Simulation summary

With HSE06 on r2SCAN geometries, we obtain for a Ga atom (bonded to 5 O; 2.39 Å from the defect) at an O vacancy holding one H (charge -1; as H on metal; the missing O was bonded to 3 Ga; nearest metals Ga at 1.8 Å, Ga at 2.2 Å, Ga at 2.4 Å, Ga at 2.8 Å and Zn at 3.2 Å) in amorphous In-Ga-Zn oxide (In:Ga:Zn = 1:4:1) (remark: such values missed their lab check; a learned potential made the glass; it may ionize in a larger cell; metals trap two of the electrons, and in HSE06 such forms are almost never as stable as charge +1) a C_Q(⁷¹Ga) of 20.3 MHz.
Calculations on the (011) surface of ZrSi2 (Cmcm) (outer planes as cut: Zr/Si2/Zr/Si at depths of 0.0/0.5/1.0/1.2 Å, axes: 3.7 × 14.8 × 3.7 Å) with rev-vdW-DF2 (remark: not checked against measurements) yield a surface energy (at mid-range chemical potentials) of 1.96 J/m², a surface energy (Si-poor limit) of 1.94 J/m² and a surface energy (Si-rich limit) of 1.97 J/m².
Calculations on the B_i defect in zinc-blende AlAs (F-43m) with DD-RSH-CAM yield a d_min(B–As), q = +1 of 1.84 angstrom, a d_min(B–Al), q = 0 of 2.16 angstrom and a d_min(B–Al), q = -1 of 2.05 angstrom.
Calculations on the v_As defect in zinc-blende AsGa (F-43m) (total magnetization (μB): 0 for q = +3, 1 for q = +2) with HISS (remark: one charge is never the lowest (negative U); this method missed its lab check) yield an ε(3+/2+) − E_v of 0.43 eV and an E_c − ε(3+/2+) of 1.29 eV.
With r2SCAN+rVV10, we obtain for B-doped wurtzite GaN with B on 8.33% of cation sites ((0001) growth plane, 0% biaxial strain, disorder represented by a single quasi-random Ga44B4N48 supercell) a mean Z*_⊥(Ga), perpendicular to c of 2.62 e, a mean Z*_∥(Ga), parallel to c of 2.76 e, a mean Z*_⊥(B), perpendicular to c of 2.37 e, a mean Z*_∥(B), parallel to c of 2.42 e, a mean Z*_⊥(N), perpendicular to c of -2.60 e and a mean Z*_∥(N), parallel to c of -2.73 e.
With ωB97X-D3(BJ), we obtain for gaseous SiH2(tBu)⁻ (singlet, anion of: (tert-butyl)dihydridosilicon) a q_Hirshfeld(Si) of -0.29 e, a partial charge (Hirshfeld) per terminal H on the central Si of -0.15 e and a Hirshfeld (stockholder) charge of the tertiary butyl group of -0.40 e.
With rev-vdW-DF2 on r2SCAN+rVV10 geometries, we obtain for one H2 molecule in amorphous SiO2 (low density) (single-cell bottleneck, center-to-nearest-atom distance 3.24 Å in the pristine glass, closest approach 2.95 Å between H and O) (remark: not checked against measurements; the glass is a bond-switching model; the top is approximate, as no saddle converged) an energy barrier for permeation from the gas phase to the highest saddle point on the most favourable path through the glass of -0.07 eV and an E_a for diffusion (highest transition state on the easiest route through the glass vs. the most stable site) of 0.05 eV.
With rev-vdW-DF2, we obtain for Rh(PF3)_ads on rhodium (211) (remark: some starts fell apart, so it may be short-lived) a q_Bader(ads) of -0.07 e, a work function change upon adsorption at one adsorbate per 1.07 nm² of 0.28 eV and a wavenumber of the stiffest harmonic adsorbate mode of 817 cm⁻¹.
With rev-vdW-DF2, we obtain for an isolated Ti adatom on H-passivated Si(111) with one H per top-layer Si atom (with any surface reaction taken into account) (remark: the same calculation in r2SCAN+rVV10 missed its lab check; it reacts with the surface, and a lower structure may well be missing) an adatom binding energy E_b, free-atom reference (positive = bound) of 2.65 eV.
With r2SCAN, we obtain for polar orthorhombic (Pca21) HfO2 with Gd on 6.25% of the cation sites and compensating vacancies on 1.56% of the O sites (stress-free, one quasi-random Hf30Gd2O63 cell, lowest unconstrained path found for polarization reversal in 32 formula units) (remark: not checked against measurements) a polarization switching barrier of 54.5 meV per formula unit.
With ωB97X-D3(BJ), we obtain for gaseous Zr(OtBu)3 (name: tris(tert-butoxo)zirconium) a q_Hirshfeld(Zr) of 0.61 e, a Hirshfeld charge on each tert-butoxo ligand of -0.21 e, a Zr Hirshfeld spin population of 0.94 and a Hirshfeld spin population on each tert-butoxo ligand of 0.02.
With r2SCAN+rVV10, we obtain for wurtzite GaN alloyed with Li and Ta at 12.5% and 12.5% of the cation sites, respectively (zero stress, one Ga36Li6Ta6N48 special quasirandom structure (SQS)) (remark: not checked against measurements) an a of 3.248 angstrom and a lattice constant c of 5.086 angstrom.